[r²SCAN] CuWO3F2 (space group P21/m): dominant hopping parameter t for the frontier d bands = 0.043 eV, energy spread of the frontier d-orbital levels = 0.00 eV, bandwidth W of the frontier d band = 0.55 eV, dimensionality of the network of ions linked by large transfer integrals = 3
[GGA-PBEsol] CdCl2-type NiI2 (space group R-3m): dominant hopping parameter t for the frontier d bands = 0.089 eV, energy spread of the frontier d-orbital levels = 0.00 eV, frontier d-band width W = 1.01 eV, dimensionality of the network of ions linked by large transfer integrals = 3